Relaxed structures from a DFT study of an adlayer of CH3O on Al/Ru-terminated RuAl(110)

They can include metastable forms and reference structures, such as a clean host or a free molecule. Learned potentials proposed many of the starting structures, and made any amorphous part.

A slab (Al32C9H27O9Ru32), relaxed in rev-vdW-DF2 with the first 32 atoms held:
109
Lattice="10.3674 0 0 -3.4558 9.7744 0 0 0 25" pbc="T T F"
Ru 0.864 1.222 6
Al 3.456 1.222 6
Ru 6.048 1.222 6
Al 8.639 1.222 6
Al 0 3.665 6
Ru 2.592 3.665 6
Al 5.184 3.665 6
Ru 7.776 3.665 6
Ru -0.864 6.109 6
Al 1.728 6.109 6
Ru 4.32 6.109 6
Al 6.912 6.109 6
Al -1.728 8.553 6
Ru 0.864 8.553 6
Al 3.456 8.553 6
Ru 6.048 8.553 6
Al 0 0 8.116
Ru 2.592 0 8.116
Al 5.184 0 8.116
Ru 7.776 0 8.116
Ru -0.864 2.444 8.116
Al 1.728 2.444 8.116
Ru 4.32 2.444 8.116
Al 6.912 2.444 8.116
Al -1.728 4.887 8.116
Ru 0.864 4.887 8.116
Al 3.456 4.887 8.116
Ru 6.048 4.887 8.116
Ru -2.592 7.331 8.116
Al 0 7.331 8.116
Ru 2.592 7.331 8.116
Al 5.184 7.331 8.116
Al 8.641 1.265 10.112
Al 6.894 6.139 10.135
Al 3.431 8.555 10.108
Al 3.453 1.237 10.186
Al 5.124 3.643 10.153
Al -0.018 3.695 10.191
Al 1.685 6.096 10.183
Al -1.713 8.565 10.162
Ru 0.856 1.202 10.268
Ru 6.059 1.225 10.28
Ru 2.584 3.68 10.273
Ru 7.744 3.672 10.285
Ru -0.887 6.1 10.291
Ru 4.302 6.127 10.34
Ru 0.869 8.553 10.273
Ru 6.044 8.578 10.36
Ru 6.037 4.848 12.137
Ru 4.37 9.764 12.105
Ru 9.434 2.369 12.21
Al 1.596 2.532 12.247
Ru -2.538 7.303 12.184
Ru 2.686 7.358 12.184
Ru 2.634 0 12.251
Ru 4.327 2.408 12.3
Ru 0.867 4.933 12.31
Al 3.474 4.822 12.439
Al 8.636 4.815 12.402
Al 0.052 7.339 12.353
Al 1.793 9.728 12.408
Al 6.888 2.408 12.479
Al 5.293 7.272 12.528
Al -3.363 9.754 12.556
O 2.617 1.763 13.571
O -0.836 5.888 13.727
O 0.671 8.602 13.718
O 5.9 1.253 13.76
O 7.27 3.851 13.775
O 6.456 8.335 13.767
O -0.022 1.288 13.918
O 2.39 4.445 13.896
O 4.112 6.785 13.888
H 4.344 8.589 14.9
H 8.697 0.664 15.021
C 2.435 1.867 14.984
H 5.578 3.778 14.992
C 6.587 4.22 14.984
H 6.469 5.314 15.021
C 9.555 1.357 15.082
C -0.821 5.505 15.114
C 3.985 7.561 15.071
C 6.984 8.181 15.085
C 0.385 8.541 15.12
C 6.039 1.165 15.188
H 9.156 2.378 15.214
H 1.574 2.503 15.206
H -0.743 4.408 15.186
C 2.379 4.95 15.207
H 2.033 5.992 15.226
H -2.442 8.744 15.158
H 7.178 7.119 15.289
H -0.633 8.162 15.269
H 2.247 0.871 15.404
H 3.336 2.306 15.438
H 2.937 7.624 15.387
H 6.153 0.115 15.484
H 6.927 1.72 15.511
H 3.395 4.91 15.641
H -1.744 5.835 15.611
H 0.034 5.955 15.626
H 1.089 7.861 15.623
H 0.472 9.532 15.576
H 5.158 1.59 15.69
H 1.703 4.358 15.848
H 6.28 8.565 15.837
H 7.159 3.88 15.867
H 4.562 7.097 15.892
H -0.208 1.102 15.975

A slab (Al32C9H27O9Ru32), relaxed in rev-vdW-DF2 with the first 32 atoms held:
109
Lattice="10.3674 0 0 -3.4558 9.7744 0 0 0 25" pbc="T T F"
Ru 0.864 1.222 6
Al 3.456 1.222 6
Ru 6.048 1.222 6
Al 8.639 1.222 6
Al 0 3.665 6
Ru 2.592 3.665 6
Al 5.184 3.665 6
Ru 7.776 3.665 6
Ru -0.864 6.109 6
Al 1.728 6.109 6
Ru 4.32 6.109 6
Al 6.912 6.109 6
Al -1.728 8.553 6
Ru 0.864 8.553 6
Al 3.456 8.553 6
Ru 6.048 8.553 6
Al 0 0 8.116
Ru 2.592 0 8.116
Al 5.184 0 8.116
Ru 7.776 0 8.116
Ru -0.864 2.444 8.116
Al 1.728 2.444 8.116
Ru 4.32 2.444 8.116
Al 6.912 2.444 8.116
Al -1.728 4.887 8.116
Ru 0.864 4.887 8.116
Al 3.456 4.887 8.116
Ru 6.048 4.887 8.116
Ru -2.592 7.331 8.116
Al 0 7.331 8.116
Ru 2.592 7.331 8.116
Al 5.184 7.331 8.116
Al 8.642 1.265 10.112
Al 6.894 6.139 10.135
Al 3.432 8.555 10.108
Al 3.453 1.238 10.185
Al 5.124 3.643 10.153
Al -0.019 3.695 10.191
Al 1.685 6.097 10.183
Al -1.713 8.565 10.163
Ru 0.857 1.202 10.268
Ru 6.06 1.225 10.282
Ru 2.584 3.68 10.274
Ru 7.743 3.672 10.284
Ru -0.886 6.1 10.289
Ru 4.302 6.127 10.34
Ru 0.87 8.554 10.273
Ru 6.044 8.579 10.36
Ru 6.037 4.847 12.137
Ru 4.371 9.764 12.105
Ru 9.434 2.37 12.212
Al 1.595 2.533 12.248
Ru -2.538 7.303 12.185
Ru 2.686 7.358 12.184
Ru 2.636 0.001 12.251
Ru 4.327 2.408 12.299
Ru 0.866 4.933 12.309
Al 3.474 4.823 12.441
Al 8.637 4.817 12.396
Al 0.051 7.339 12.351
Al 1.794 9.727 12.41
Al 6.888 2.409 12.484
Al 5.293 7.272 12.527
Al -3.361 9.755 12.556
O 2.62 1.764 13.57
O -0.842 5.89 13.726
O 0.674 8.602 13.717
O 5.903 1.25 13.761
O 7.258 3.848 13.781
O 6.453 8.336 13.766
O -0.019 1.289 13.919
O 2.385 4.444 13.895
O 4.112 6.778 13.887
H 4.346 8.58 14.901
H 8.705 0.662 15.027
C 2.443 1.867 14.984
H 5.565 3.768 14.997
C 6.573 4.214 14.988
H 6.449 5.307 15.024
C 9.561 1.358 15.084
C -0.834 5.507 15.113
C 3.987 7.552 15.072
C 6.982 8.18 15.084
C 0.392 8.541 15.12
C 6.047 1.16 15.189
H 9.159 2.378 15.214
H 1.579 2.498 15.209
H -0.75 4.411 15.186
C 2.364 4.95 15.204
H 2.018 5.992 15.219
H -2.44 8.736 15.155
H 7.167 7.117 15.289
H -0.629 8.17 15.271
H 2.264 0.87 15.405
H 3.343 2.313 15.433
H 2.94 7.614 15.39
H 6.168 0.11 15.482
H 6.933 1.72 15.509
H 3.376 4.911 15.647
H -1.762 5.832 15.603
H 0.015 5.963 15.63
H 1.092 7.854 15.62
H 0.488 9.53 15.578
H 5.165 1.579 15.694
H 1.683 4.36 15.841
H 6.282 8.57 15.836
H 7.147 3.877 15.871
H 4.567 7.087 15.891
H -0.199 1.108 15.977

A slab (Al32C10H30O10Ru32), relaxed in rev-vdW-DF2 with the first 32 atoms held:
114
Lattice="10.3674 0 0 -3.4558 9.7744 0 0 0 25" pbc="T T F"
Ru 0.864 1.222 6
Al 3.456 1.222 6
Ru 6.048 1.222 6
Al 8.639 1.222 6
Al 0 3.665 6
Ru 2.592 3.665 6
Al 5.184 3.665 6
Ru 7.776 3.665 6
Ru -0.864 6.109 6
Al 1.728 6.109 6
Ru 4.32 6.109 6
Al 6.912 6.109 6
Al -1.728 8.553 6
Ru 0.864 8.553 6
Al 3.456 8.553 6
Ru 6.048 8.553 6
Al 0 0 8.116
Ru 2.592 0 8.116
Al 5.184 0 8.116
Ru 7.776 0 8.116
Ru -0.864 2.444 8.116
Al 1.728 2.444 8.116
Ru 4.32 2.444 8.116
Al 6.912 2.444 8.116
Al -1.728 4.887 8.116
Ru 0.864 4.887 8.116
Al 3.456 4.887 8.116
Ru 6.048 4.887 8.116
Ru -2.592 7.331 8.116
Al 0 7.331 8.116
Ru 2.592 7.331 8.116
Al 5.184 7.331 8.116
Al 3.454 1.299 10.136
Al -0.032 3.629 10.123
Al 1.76 6.101 10.075
Al 6.86 6.113 10.143
Al -1.812 8.586 10.112
Al 3.474 8.566 10.126
Al 8.64 1.233 10.163
Al 5.159 3.655 10.176
Ru 0.876 1.244 10.32
Ru 6.048 1.221 10.252
Ru 7.778 3.701 10.286
Ru 4.301 6.084 10.314
Ru 0.794 8.517 10.335
Ru 6.032 8.551 10.312
Ru 2.591 3.672 10.384
Ru -0.842 6.159 10.447
Ru 0.721 5.015 12.064
Ru 2.406 7.418 12.106
Ru -0.652 9.633 12.106
Ru 9.503 2.429 12.224
Ru 6.05 4.825 12.229
Ru -2.532 7.264 12.161
Ru 4.371 9.728 12.194
Al 5.334 0.012 12.35
Ru 4.408 2.362 12.355
Al 6.993 2.358 12.352
Al 5.148 7.234 12.438
Al -3.329 9.696 12.418
Al 1.617 2.554 12.516
Al 8.574 4.809 12.505
Al 3.238 5.057 12.564
Al 0.055 7.487 13.278
O 2.812 1.549 13.548
O 4.508 4.126 13.564
O 5.903 8.533 13.669
O 6.112 1.111 13.754
O 0.278 1.29 13.758
O 7.743 3.571 13.78
O 1.878 4.104 13.807
O -1.306 6.189 13.834
O 3.742 6.593 13.768
H 0.108 4.065 14.856
C 2.857 1.337 14.958
C 4.627 4.065 14.979
C 1.128 4.458 14.96
H 1.04 5.548 15.046
O 0.423 8.046 14.956
C 6.149 0.623 15.107
H 9.082 1.037 15.088
C -0.232 1.348 15.078
H 7.472 5.954 15.136
C -1.864 6.323 15.149
C 3.349 6.973 15.086
C 6.034 8.265 15.072
H 2.36 0.386 15.186
C 7.794 3.428 15.207
H 2.296 6.745 15.24
H 3.465 8.053 15.203
H 2.028 9.527 15.183
H 3.896 1.26 15.289
H 5.138 3.138 15.257
H 5.214 4.925 15.33
H 5.888 7.192 15.251
H 7.178 0.331 15.365
H 3.633 4.086 15.445
H -1.852 7.375 15.44
H 7.039 8.543 15.403
H 2.366 2.165 15.488
H -0.161 2.364 15.473
H 7.637 2.384 15.481
H 8.77 3.742 15.589
H 0.346 0.693 15.746
H 7.029 4.044 15.69
H 5.299 8.826 15.663
H 5.825 1.398 15.82
H 1.594 4.056 15.884
H -1.264 5.752 15.873
H 3.956 6.46 15.851
C 0.4 7.961 16.34
H 0.423 6.919 16.725
H -0.503 8.44 16.78
H 1.276 8.477 16.788

A slab (Al32C10H30O10Ru32), relaxed in rev-vdW-DF2 with the first 32 atoms held:
114
Lattice="10.3674 0 0 -3.4558 9.7744 0 0 0 25" pbc="T T F"
Ru 0.864 1.222 6
Al 3.456 1.222 6
Ru 6.048 1.222 6
Al 8.639 1.222 6
Al 0 3.665 6
Ru 2.592 3.665 6
Al 5.184 3.665 6
Ru 7.776 3.665 6
Ru -0.864 6.109 6
Al 1.728 6.109 6
Ru 4.32 6.109 6
Al 6.912 6.109 6
Al -1.728 8.553 6
Ru 0.864 8.553 6
Al 3.456 8.553 6
Ru 6.048 8.553 6
Al 0 0 8.116
Ru 2.592 0 8.116
Al 5.184 0 8.116
Ru 7.776 0 8.116
Ru -0.864 2.444 8.116
Al 1.728 2.444 8.116
Ru 4.32 2.444 8.116
Al 6.912 2.444 8.116
Al -1.728 4.887 8.116
Ru 0.864 4.887 8.116
Al 3.456 4.887 8.116
Ru 6.048 4.887 8.116
Ru -2.592 7.331 8.116
Al 0 7.331 8.116
Ru 2.592 7.331 8.116
Al 5.184 7.331 8.116
Al 8.625 1.186 10.125
Al 0.039 3.637 10.075
Al 1.727 6.128 10.093
Al 6.835 6.16 10.107
Al -1.751 8.608 10.135
Al 3.454 8.581 10.135
Al 3.451 1.253 10.177
Al 5.13 3.646 10.15
Ru 0.875 1.243 10.318
Ru 6.035 1.226 10.267
Ru 7.807 3.738 10.341
Ru 4.287 6.093 10.309
Ru 0.824 8.531 10.313
Ru 6.052 8.559 10.311
Ru 2.61 3.67 10.393
Ru -0.909 6.07 10.485
Ru 9.356 2.574 12.088
Ru 6.259 4.749 12.132
Ru 0.693 5.003 12.08
Ru -2.5 7.274 12.137
Ru 2.6 7.322 12.117
Ru 2.641 0.015 12.226
Ru 4.361 9.728 12.202
Al 6.948 2.301 12.364
Ru 4.426 2.392 12.373
Al 5.297 7.232 12.406
Al 1.82 9.717 12.403
Al 0.063 0.035 12.458
Al 1.486 2.608 12.508
Al 3.334 4.949 12.591
Al 0.058 7.426 12.594
Al 8.576 4.794 13.277
O 2.747 1.722 13.538
O 4.707 4.152 13.591
O 0.181 1.532 13.747
O 3.983 6.586 13.706
O 5.906 8.657 13.686
O 6.141 1.21 13.773
O 1.965 4.25 13.825
O -1.147 6.553 13.886
O 0.772 8.7 13.872
H 3.401 8.249 14.782
H 2.356 6.82 14.919
C 3.39 7.154 14.863
C 2.786 1.575 14.951
C -0.424 1.735 15.021
C 5.002 4.197 14.988
O 8.185 4.241 14.953
H -1.806 8.191 14.955
H 8.983 1.216 15.052
H 6.012 3.81 15.146
C 1.482 4.613 15.118
H 0.874 5.529 15.061
C -1.735 7.103 15.075
C 5.936 8.562 15.118
H 2.099 0.772 15.248
C 6.477 1.337 15.166
H -0.634 2.796 15.157
H 7.635 6.672 15.201
H 3.804 1.316 15.253
H 7.19 2.163 15.288
H 4.99 5.245 15.317
C 0.796 8.615 15.305
H 2.486 2.506 15.444
H 5.893 7.506 15.415
H 6.93 0.403 15.529
H 0.837 3.822 15.518
H 6.862 9.002 15.506
H 4.26 3.626 15.565
H 0.811 7.566 15.627
H 5.09 9.088 15.572
H -0.091 9.077 15.748
H 1.687 9.113 15.702
H 0.222 1.359 15.837
H 5.582 1.548 15.769
H 2.322 4.769 15.818
H 3.916 6.837 15.784
H -1.126 6.855 15.956
C 8.343 4.367 16.328
H -1.037 4.778 16.627
H 8.249 3.379 16.829
H 7.571 5.026 16.781

A slab (Al32C10H30O10Ru32), relaxed in rev-vdW-DF2 with the first 32 atoms held:
114
Lattice="10.3674 0 0 -3.4558 9.7744 0 0 0 25" pbc="T T F"
Ru 0.864 1.222 6
Al 3.456 1.222 6
Ru 6.048 1.222 6
Al 8.639 1.222 6
Al 0 3.665 6
Ru 2.592 3.665 6
Al 5.184 3.665 6
Ru 7.776 3.665 6
Ru -0.864 6.109 6
Al 1.728 6.109 6
Ru 4.32 6.109 6
Al 6.912 6.109 6
Al -1.728 8.553 6
Ru 0.864 8.553 6
Al 3.456 8.553 6
Ru 6.048 8.553 6
Al 0 0 8.116
Ru 2.592 0 8.116
Al 5.184 0 8.116
Ru 7.776 0 8.116
Ru -0.864 2.444 8.116
Al 1.728 2.444 8.116
Ru 4.32 2.444 8.116
Al 6.912 2.444 8.116
Al -1.728 4.887 8.116
Ru 0.864 4.887 8.116
Al 3.456 4.887 8.116
Ru 6.048 4.887 8.116
Ru -2.592 7.331 8.116
Al 0 7.331 8.116
Ru 2.592 7.331 8.116
Al 5.184 7.331 8.116
Al 5.267 3.605 10.017
Al 1.7 6.134 10.103
Al 6.957 6.134 10.107
Al 3.434 8.527 10.12
Al 3.437 1.161 10.155
Al 8.675 1.261 10.153
Al -0.008 3.657 10.21
Al -1.735 8.573 10.213
Ru 6.061 1.198 10.262
Ru 7.803 3.674 10.288
Ru -0.851 6.108 10.306
Ru 0.852 8.544 10.296
Ru 0.869 1.226 10.351
Ru 2.65 3.7 10.361
Ru 4.325 6.043 10.369
Ru 6.01 8.564 10.398
Ru 4.239 2.754 12.044
Ru 5.79 4.902 12.06
Ru 2.555 7.301 12.14
Ru 4.292 9.754 12.115
Ru 1.046 4.955 12.2
Ru 7.727 7.237 12.196
Ru 2.635 0.087 12.335
Ru 9.449 2.38 12.296
Al 5.161 0.05 12.358
Al 6.829 2.481 12.391
Al -1.639 4.819 12.39
Al -0.05 7.353 12.417
Al 1.626 2.498 12.482
Al 5.083 7.295 12.586
Al 6.939 9.678 12.607
O 7.891 3.521 13.639
O 6.161 1.121 13.657
O -1.333 6.156 13.723
O 6.171 8.167 13.82
O 0.442 8.574 13.825
O 2.099 1.499 13.948
Al 3.957 4.785 13.89
O 9.845 1.007 14.006
O 3.778 6.665 13.966
O 2.146 4.516 14.128
H 3.937 2.244 14.593
H 7.357 5.775 14.897
C 2.994 1.822 14.989
C -2.028 6.263 14.973
H 3.238 8.364 15.008
C 6.17 1.016 15.09
C 8.095 3.356 15.053
H 2.096 7.009 15.115
C 3.153 7.278 15.103
H 0.724 5.557 15.225
H -2.17 7.314 15.207
C 5.984 8.104 15.24
C 0.064 8.421 15.193
C -0.079 1.169 15.339
H 8.185 2.298 15.281
H -1.337 3.849 15.34
C 1.393 4.687 15.314
H 5.43 0.277 15.402
H 7.161 0.693 15.443
O 4.804 4.526 15.423
H -0.944 8.829 15.362
H 5.912 1.986 15.534
H 0.252 2.195 15.532
H 0.754 3.809 15.488
H 5.739 7.076 15.542
H 0.069 7.36 15.471
H 5.17 8.781 15.525
H 0.763 0.503 15.576
H 3.228 0.936 15.589
H 7.243 3.796 15.59
H 2.538 2.562 15.661
H -1.438 5.8 15.782
H 6.885 8.431 15.767
H 0.765 8.936 15.866
H 9.466 0.943 16.044
H 3.636 6.937 16.033
H 2.045 4.822 16.194
C 4.653 4.28 16.784
H 4.165 3.305 16.994
H 5.641 4.258 17.288
H 4.051 5.058 17.302

A slab (Al32C10H30O10Ru32), relaxed in rev-vdW-DF2 with the first 32 atoms held:
114
Lattice="10.3674 0 0 -3.4558 9.7744 0 0 0 25" pbc="T T F"
Ru 0.864 1.222 6
Al 3.456 1.222 6
Ru 6.048 1.222 6
Al 8.639 1.222 6
Al 0 3.665 6
Ru 2.592 3.665 6
Al 5.184 3.665 6
Ru 7.776 3.665 6
Ru -0.864 6.109 6
Al 1.728 6.109 6
Ru 4.32 6.109 6
Al 6.912 6.109 6
Al -1.728 8.553 6
Ru 0.864 8.553 6
Al 3.456 8.553 6
Ru 6.048 8.553 6
Al 0 0 8.116
Ru 2.592 0 8.116
Al 5.184 0 8.116
Ru 7.776 0 8.116
Ru -0.864 2.444 8.116
Al 1.728 2.444 8.116
Ru 4.32 2.444 8.116
Al 6.912 2.444 8.116
Al -1.728 4.887 8.116
Ru 0.864 4.887 8.116
Al 3.456 4.887 8.116
Ru 6.048 4.887 8.116
Ru -2.592 7.331 8.116
Al 0 7.331 8.116
Ru 2.592 7.331 8.116
Al 5.184 7.331 8.116
Al 3.454 1.298 10.136
Al -0.031 3.632 10.122
Al 1.759 6.099 10.075
Al 6.859 6.113 10.143
Al -1.81 8.588 10.111
Al 3.476 8.568 10.126
Al 8.638 1.231 10.162
Al 5.159 3.657 10.176
Ru 0.875 1.246 10.319
Ru 6.047 1.223 10.253
Ru 7.777 3.702 10.286
Ru 4.301 6.085 10.316
Ru 0.797 8.516 10.335
Ru 6.033 8.551 10.312
Ru 2.59 3.671 10.386
Ru -0.842 6.159 10.445
Ru 0.722 5.014 12.068
Ru 2.408 7.42 12.104
Ru -0.652 9.635 12.107
Ru 9.503 2.431 12.215
Ru 6.052 4.826 12.231
Ru -2.527 7.266 12.16
Ru 4.371 9.732 12.196
Al 5.333 0.014 12.352
Ru 4.408 2.363 12.356
Al 6.994 2.362 12.355
Al 5.155 7.237 12.441
Al -3.33 9.697 12.414
Al 1.615 2.552 12.523
Al 8.576 4.811 12.505
Al 3.239 5.058 12.562
Al 0.061 7.49 13.279
O 2.815 1.548 13.551
O 4.506 4.128 13.564
O 0.284 1.302 13.749
O 5.905 8.55 13.671
O 6.118 1.109 13.756
O 7.732 3.585 13.784
O 1.876 4.105 13.811
O -1.302 6.197 13.833
O 3.754 6.598 13.764
H 0.107 4.144 14.866
C 2.853 1.327 14.96
C 4.618 4.068 14.98
C 1.147 4.481 14.97
O 0.428 8.053 14.957
C 6.158 0.631 15.112
H 9.067 1.094 15.06
C -0.246 1.4 15.059
H 1.118 5.573 15.071
H 7.469 5.983 15.129
C -1.864 6.344 15.145
C 3.375 7.008 15.078
C 6.06 8.31 15.076
H 2.317 0.396 15.184
C 7.776 3.46 15.214
H 2.308 6.844 15.224
H 3.551 8.08 15.186
H 2.055 9.522 15.191
H 3.887 1.206 15.289
H 5.128 3.142 15.263
H 5.201 4.93 15.333
H 5.914 7.243 15.282
H 7.191 0.363 15.379
H -0.177 2.428 15.42
H 3.622 4.088 15.441
H -1.846 7.399 15.427
H 7.072 8.595 15.382
H 2.395 2.171 15.496
H 7.607 2.422 15.502
H 8.755 3.769 15.595
H 7.016 4.09 15.685
H 5.338 8.887 15.669
H 0.32 0.765 15.757
H 5.813 1.404 15.817
H 3.949 6.467 15.849
H 1.593 4.044 15.887
H -1.271 5.776 15.876
C 0.401 7.97 16.342
H 0.421 6.928 16.728
H -0.5 8.453 16.779
H 1.279 8.484 16.791

A slab (Al32C11H33O11Ru32), relaxed in rev-vdW-DF2 with the first 32 atoms held:
119
Lattice="10.3674 0 0 -3.4558 9.7744 0 0 0 25" pbc="T T F"
Ru 0.864 1.222 6
Al 3.456 1.222 6
Ru 6.048 1.222 6
Al 8.639 1.222 6
Al 0 3.665 6
Ru 2.592 3.665 6
Al 5.184 3.665 6
Ru 7.776 3.665 6
Ru -0.864 6.109 6
Al 1.728 6.109 6
Ru 4.32 6.109 6
Al 6.912 6.109 6
Al -1.728 8.553 6
Ru 0.864 8.553 6
Al 3.456 8.553 6
Ru 6.048 8.553 6
Al 0 0 8.116
Ru 2.592 0 8.116
Al 5.184 0 8.116
Ru 7.776 0 8.116
Ru -0.864 2.444 8.116
Al 1.728 2.444 8.116
Ru 4.32 2.444 8.116
Al 6.912 2.444 8.116
Al -1.728 4.887 8.116
Ru 0.864 4.887 8.116
Al 3.456 4.887 8.116
Ru 6.048 4.887 8.116
Ru -2.592 7.331 8.116
Al 0 7.331 8.116
Ru 2.592 7.331 8.116
Al 5.184 7.331 8.116
Al 3.454 1.194 10.132
Al -0.01 3.632 10.142
Al 1.851 6.114 10.088
Al 6.886 6.119 10.085
Al -1.723 8.634 10.132
Ru 6.054 1.232 10.221
Al 8.63 1.209 10.159
Al 5.169 3.641 10.183
Ru 0.84 8.472 10.246
Al 3.45 8.519 10.18
Ru 0.839 1.224 10.278
Ru 2.621 3.67 10.26
Ru 7.788 3.72 10.347
Ru 4.379 6.087 10.397
Ru 6.033 8.532 10.356
Ru -0.835 6.077 10.481
Ru 0.813 5.175 12.093
Ru -2.313 7.159 12.051
Ru 2.637 0.095 12.228
Ru 4.22 2.434 12.244
Ru 9.378 2.416 12.215
Al 1.473 2.707 12.24
Ru 6.206 4.854 12.167
Al 1.699 9.754 12.203
Ru 4.249 9.76 12.219
Ru 2.492 7.249 12.302
Al 6.779 2.374 12.363
Al -3.422 9.704 12.464
Al 5.493 7.207 12.632
Al 0.034 7.6 12.877
Al -1.474 4.904 13.242
O 2.483 1.895 13.534
O 4.1 8.054 13.519
O 5.985 1.041 13.639
O 7.673 3.445 13.718
Al 4.07 4.455 13.73
O 2.488 5.408 13.728
O 6.789 8.213 13.722
O -0.075 1.202 13.818
O 5.314 5.818 14.073
O 0.322 8.219 14.545
H -1.991 9.027 14.724
H 1.021 6.172 14.949
C 3.758 8.09 14.907
C -2.762 8.27 14.899
H 4.792 0.115 15.032
H 8.621 0.799 14.974
C 5.536 0.909 15.014
C 9.626 1.252 15.049
C 2.292 1.761 14.951
O -1.153 5.379 14.951
C 1.856 5.479 15.021
H -2.244 7.321 15.047
H 2.71 8.384 14.998
H 1.75 0.839 15.147
C 7.219 3.241 15.083
H 6.136 3.372 15.102
H 7.071 5.828 15.187
H 5.092 1.855 15.33
H 1.707 2.608 15.336
H 1.475 4.487 15.292
C 5.996 5.94 15.34
H 3.875 7.093 15.335
H 3.257 1.735 15.446
H 7.479 2.24 15.412
H 9.525 2.299 15.367
O 4.085 3.783 15.368
H 4.417 8.795 15.437
H 6.373 0.656 15.677
H 7.683 3.966 15.739
H -0.175 0.722 15.835
H 2.558 5.81 15.799
H 5.787 6.921 15.773
H 7.005 8.525 15.787
C 0.106 8.192 15.929
H 5.638 5.171 16.021
H -0.698 7.503 16.223
C -0.887 5.007 16.27
H -0.159 9.198 16.308
H -0.671 3.928 16.393
H 1.025 7.878 16.467
C 3.915 3.811 16.743
H -0.015 5.549 16.677
H -1.74 5.249 16.942
H 2.996 3.273 17.057
H 3.837 4.837 17.159
H 4.768 3.319 17.259

A slab (Al32C11H33O11Ru32), relaxed in rev-vdW-DF2 with the first 32 atoms held:
119
Lattice="10.3674 0 0 -3.4558 9.7744 0 0 0 25" pbc="T T F"
Ru 0.864 1.222 6
Al 3.456 1.222 6
Ru 6.048 1.222 6
Al 8.639 1.222 6
Al 0 3.665 6
Ru 2.592 3.665 6
Al 5.184 3.665 6
Ru 7.776 3.665 6
Ru -0.864 6.109 6
Al 1.728 6.109 6
Ru 4.32 6.109 6
Al 6.912 6.109 6
Al -1.728 8.553 6
Ru 0.864 8.553 6
Al 3.456 8.553 6
Ru 6.048 8.553 6
Al 0 0 8.116
Ru 2.592 0 8.116
Al 5.184 0 8.116
Ru 7.776 0 8.116
Ru -0.864 2.444 8.116
Al 1.728 2.444 8.116
Ru 4.32 2.444 8.116
Al 6.912 2.444 8.116
Al -1.728 4.887 8.116
Ru 0.864 4.887 8.116
Al 3.456 4.887 8.116
Ru 6.048 4.887 8.116
Ru -2.592 7.331 8.116
Al 0 7.331 8.116
Ru 2.592 7.331 8.116
Al 5.184 7.331 8.116
Al 3.481 1.214 10.091
Al 8.62 1.187 10.129
Al 0.052 3.659 10.136
Al 5.203 3.661 10.147
Al 1.783 6.14 10.111
Al 6.892 6.129 10.128
Al -1.726 8.53 10.095
Al 3.458 8.512 10.179
Ru 6.04 1.224 10.279
Ru 2.634 3.66 10.307
Ru 4.336 6.077 10.33
Ru 0.885 8.554 10.256
Ru 6.027 8.557 10.332
Ru 0.863 1.212 10.37
Ru 7.807 3.703 10.38
Ru -0.893 6.053 10.373
Ru 2.508 0.076 12.072
Ru 9.355 2.489 12.109
Ru 0.92 5.069 12.123
Ru 4.208 2.476 12.181
Ru 6.197 4.787 12.176
Ru -2.446 7.319 12.153
Ru 4.24 9.761 12.226
Ru 2.563 7.273 12.327
Al 5.074 0.038 12.43
Al 6.774 2.343 12.428
Al 5.391 7.11 12.428
Al 0.026 7.484 12.364
Al 10.248 0.005 12.547
Al 1.512 2.612 12.465
Al -1.445 5.082 13.092
O 4.201 8.051 13.484
O 7.793 3.554 13.623
O 0.379 1.525 13.706
O 2.578 5.471 13.71
O 6.097 1.051 13.824
O 0.735 8.595 13.799
O 2.763 2.869 13.87
Al 4.067 4.379 13.9
O 6.878 8.503 13.918
O 5.339 5.79 13.998
H 2.519 0.907 14.446
O -1.06 5.594 14.804
H 7.21 6.087 14.838
C 2.913 1.847 14.863
H 1.006 6.133 14.854
C 3.945 8.078 14.883
C -0.142 1.84 14.995
C 7.471 3.366 15.024
C 1.903 5.535 14.981
H 2.929 8.435 15.036
H 9.276 1.301 15.127
H 3.962 1.725 15.106
H -0.31 2.925 15.063
H 6.386 3.407 15.131
H -2.108 9.458 15.14
C 6.165 6.034 15.156
H -0.472 7.664 15.184
C 0.329 8.407 15.168
C -2.882 8.684 15.183
C 6.041 0.935 15.261
H 1.599 4.519 15.28
H 4.025 7.071 15.295
H 7.86 2.411 15.362
H 4.667 8.746 15.372
H 5.381 0.118 15.544
H -2.41 7.757 15.528
O 4.364 3.984 15.601
H 7.912 4.157 15.613
H 5.887 6.982 15.615
H -0.03 9.345 15.608
H 7.037 0.735 15.674
H 5.656 1.857 15.707
H 0.545 1.526 15.794
H 2.373 2.136 15.777
H 2.554 5.953 15.767
H 1.17 8.037 15.775
H 6.007 5.238 15.883
H 6.735 8.99 15.938
C -0.913 5.447 16.183
H -0.599 4.429 16.492
H -0.147 6.142 16.584
H -1.853 5.678 16.731
C 4.009 3.912 16.934
H 2.924 4.068 17.109
H 4.261 2.921 17.369
H 4.544 4.675 17.543
